SevenNet-0 (machine-learned potential) run on ordered Mg0.4Zn0.6O [Cm, no. 8], -1.5% (001) biaxial strain finished: elastic strain energy = 2.458 meV/atom, average in-plane stress (σxx + σyy)/2 (tensile > 0) = -2.146 GPa
PET-OMat-S (machine-learned potential) run on C2N4Nb3Ta3 [Cm, no. 8], +1% (001) biaxial strain finished: elastic strain energy = 3.759 meV/atom, average in-plane stress (σxx + σyy)/2 (tensile > 0) = 5.399 GPa
SevenNet-l3i5 (machine-learned potential) run on HfGeO4 [Cmmm], -1.5% biaxial strain in the (001) plane finished: elastic strain energy = 5.877 meV/atom, average in-plane stress (σxx + σyy)/2 (tensile > 0) = -5.700 GPa
DFT-PBE run on magnesium orthogermanate [P-3m1, no. 164], +0.5% (0001) biaxial strain finished: elastic strain energy = 0.247 meV/atom, average in-plane stress (σxx + σyy)/2 (tensile > 0) = 1.035 GPa
DFT-PBE run on B2NP [R3m], +1% biaxial strain in the (0001) plane finished: elastic strain energy = 2.636 meV/atom, average in-plane stress (σxx + σyy)/2 (tensile > 0) = 4.867 GPa
PET-OMAD-S (machine-learned potential) run on Ir2P3RuSc3 [Amm2, no. 38], -2% (010) biaxial strain finished: elastic strain energy = 13.04 meV/atom, average in-plane stress (σxx + σyy)/2 (tensile > 0) = -7.281 GPa
DFT (LDA) run on Cd2IP [R3m, no. 160], -1% (0001) biaxial strain finished: elastic strain energy = 2.042 meV/atom, average in-plane stress (σxx + σyy)/2 (tensile > 0) = -1.112 GPa
PET-OMAD-S (machine-learned potential) run on AgCu5Sn2 [Pm, no. 6], under uniaxial strain of +1.5% in the [100] direction finished: elastic strain energy = 0.669 meV/atom, longitudinal stress in uniaxial tension (+) or compression (−) = 0.973 GPa
DFT-PBEsol run on AsIn7P6 [R3m, no. 160], (0001) in-plane biaxial strain of +1.6%, no out-of-plane cell relaxation finished: elastic strain energy = 6.156 meV/atom, average in-plane stress (σxx + σyy)/2 (tensile > 0) = 2.334 GPa
CHGNet 0.3.0 (machine-learned potential) run on PdS6Ta2, 2D form, isotropic in-plane strain of +3.2% finished: elastic strain energy = 13.16 meV/atom, avg. in-plane σ2D (tension > 0) = 1.830 N/m
DFT-PBE run on CuIn4 [I4/mmm], +2% uniaxial strain along [001] (remark: doubtful) finished: elastic strain energy = 0.412 meV/atom
PET-OMAD-S (machine-learned potential) run on AsCu6S8Sb [Pm, no. 6], -1.2% (100) biaxial strain finished: elastic strain energy = 2.401 meV/atom, average in-plane stress (σxx + σyy)/2 (tensile > 0) = -1.755 GPa
PBEsol+D3(BJ) run on Ga2AlAs3 [I-4m2], +2% biaxial strain in the (001) plane finished: elastic strain energy = 5.994 meV/atom, average in-plane stress (σxx + σyy)/2 (tensile > 0) = 2.110 GPa
PET-OMAD-S (machine-learned potential) run on C2SiZr [P63mc, no. 186], +0.75% (0001) biaxial strain finished: elastic strain energy = 1.351 meV/atom, average in-plane stress (σxx + σyy)/2 (tensile > 0) = 2.172 GPa
SevenNet-l3i5 (machine-learned potential) run on AlNbO4 [Cmmm], +3% uniaxial strain along [001] finished: elastic strain energy = 8.948 meV/atom, longitudinal stress in uniaxial tension (+) or compression (−) = 8.925 GPa
rigid-ion Morse (force field) run on ordered Ge0.75Si0.25O2 [C2/m, no. 12], under +1.5% shear between [100] and [010] finished: elastic strain energy = 1.030 meV/atom, stress in shear = 2.409 GPa
PET-MAD-S 1.6 (machine-learned potential) run on ZrBeSi [P63/mmc], -1% biaxial strain in the (11-20) plane finished: elastic strain energy = 2.581 meV/atom, average in-plane stress (σxx + σyy)/2 (tensile > 0) = -2.922 GPa
PET-OMat-S (machine-learned potential) run on ordered ZnS0.75Se0.25 [P3m1, no. 156], -1% (0001) biaxial strain finished: elastic strain energy = 1.882 meV/atom, average in-plane stress (σxx + σyy)/2 (tensile > 0) = -1.441 GPa
PET-OMat-S (machine-learned potential) run on SnTe4Zr, 2D form, isotropic in-plane strain of +3.2% finished: elastic strain energy = 13.04 meV/atom, avg. in-plane σ2D (tension > 0) = 1.247 N/m
MACE-MPA-0 (machine-learned potential) run on VCoNiSi6 [I4mm], +1% biaxial strain in the (001) plane finished: elastic strain energy = 1.188 meV/atom, average in-plane stress (σxx + σyy)/2 (tensile > 0) = 1.397 GPa
PET-OMat-S (machine-learned potential) run on CoNi3B2 [Fmm2], -1.5% uniaxial strain along [001] finished: elastic strain energy = 2.189 meV/atom, longitudinal stress in uniaxial tension (+) or compression (−) = -5.370 GPa
PET-OMat-S (machine-learned potential) run on sodium germanate [Cmc21, no. 36], -1.5% (001) biaxial strain finished: elastic strain energy = 2.280 meV/atom, average in-plane stress (σxx + σyy)/2 (tensile > 0) = -1.708 GPa
SevenNet-0 (machine-learned potential) run on ordered Ga0.75Al0.25P [Pmm2, no. 25], under +1.12% shear between [100] and [010] finished: elastic strain energy = 0.175 meV/atom, stress in shear = 0.241 GPa
PET-OMAD-S (machine-learned potential) run on NaYAsBr [R3m], +2% biaxial strain in the (0001) plane, other dimensions held finished: elastic strain energy = 6.000 meV/atom, average in-plane stress (σxx + σyy)/2 (tensile > 0) = 1.671 GPa